Calculated properties

V3C2 (Cmcm, orthorhombic) / PET-OMat-S (machine-learned potential) / shear modulus (Hill average): 143.2 GPa / Young's modulus (Hill average): 365.2 GPa / Poisson's ratio (Hill average): 0.275 / longitudinal speed of sound in a polycrystal: 8.778 km/s / transverse speed of sound in a polycrystal: 4.891 km/s / elastic Debye temperature: 757.5 K